Relaxed structures from a DFT study of the reaction Ni(CH2CHCH2)2* → Ni(CH2CHCH2)(CH2CHCH)* + H* on Ni/Si-terminated NiSi(111) precovered with 5.2 Cl per nm²

They can include metastable forms and reference structures, such as a clean host or a free molecule. Learned potentials proposed many of the starting structures, and made any amorphous part.

A slab (Cl6Ni42Si48), relaxed in rev-vdW-DF2 with the first 51 atoms held:
96
Lattice="12.2077 0 0 -3.6401 9.4845 0 0 0 25" pbc="T T F"
Si 10.925 0.632 6
Si 5.643 3.794 6
Si 0.36 6.955 6
Ni 10.224 2.833 6.214
Ni 4.942 5.995 6.214
Ni -0.341 9.156 6.214
Si 5.426 0.475 6.349
Si 0.144 3.637 6.349
Si 7.069 6.798 6.349
Si 1.746 1.488 6.425
Si 8.671 4.65 6.425
Si 3.389 7.811 6.425
Ni 3.874 2.291 6.56
Ni -1.409 5.453 6.56
Ni 5.516 8.614 6.56
Si 8.455 1.331 6.774
Si 3.172 4.492 6.774
Si -2.11 7.654 6.774
Ni 6.365 2.25 7.511
Ni 1.083 5.412 7.511
Ni 8.008 8.573 7.511
Ni -0.119 1.743 7.78
Ni 6.806 4.905 7.78
Ni 1.523 8.066 7.78
Si 9.998 2.662 8.517
Si 4.716 5.824 8.517
Si -0.567 8.985 8.517
Ni 2.372 1.702 8.731
Ni 9.297 4.863 8.731
Ni 4.015 8.025 8.731
Si 6.102 0.357 8.942
Si 4.499 2.505 8.866
Si 0.82 3.518 8.942
Si -0.783 5.667 8.866
Si 7.745 6.68 8.942
Si 6.142 8.828 8.866
Ni 8.229 1.16 9.077
Ni 2.947 4.321 9.077
Ni -2.336 7.483 9.077
Si 0.603 0.2 9.291
Si 7.528 3.361 9.291
Si 2.246 6.522 9.291
Ni 10.721 1.119 10.028
Ni 5.438 4.28 10.028
Ni 0.156 7.441 10.028
Ni 4.236 0.612 10.296
Ni -1.046 3.773 10.296
Ni 5.879 6.934 10.296
Si 2.147 1.531 11.033
Si 9.072 4.692 11.033
Si 3.789 7.854 11.033
Ni 8.345 6.908 11.226
Ni 6.706 0.577 11.271
Ni 1.434 3.729 11.288
Si 8.843 1.372 11.403
Si 5.199 2.394 11.389
Si 3.59 4.521 11.425
Si -0.101 5.552 11.377
Si -1.713 7.654 11.404
Si 6.766 8.721 11.424
Ni -3.261 9.475 11.53
Ni 7.335 3.201 11.603
Ni 2.057 6.353 11.612
Si -0.314 2.2 11.803
Si 6.599 5.398 11.774
Si 1.353 8.527 11.779
Ni -0.78 9.428 12.517
Ni 9.776 3.127 12.685
Ni 4.461 6.305 12.665
Ni 3.337 2.551 12.796
Ni -1.983 5.744 12.792
Ni 4.9 8.958 12.902
Ni 0.476 5.596 13.529
Ni 5.774 2.536 13.596
Si 8.241 6.636 13.577
Ni 7.443 8.807 13.552
Si 1.318 3.397 13.665
Si 1 0.031 13.869
Si 4.492 0.774 13.892
Ni 6.464 5.032 13.939
Si 9.565 1.178 14.003
Ni -0.429 1.859 14.031
Si 7.904 3.113 14.007
Si 4.28 4.276 14.011
Si 2.586 5.982 14.036
Si -1.082 7.47 14.005
Ni 1.11 8.027 13.957
Si 7.042 0.69 14.292
Si -1.052 4.146 14.259
Si 5.861 7.298 14.252
Cl 2.312 7.149 15.842
Cl 7.722 4.172 15.903
Cl 10.377 1.291 16.029
Cl -1.186 4.577 16.3
Cl 5.671 7.293 16.329
Cl 7.005 0.639 16.411
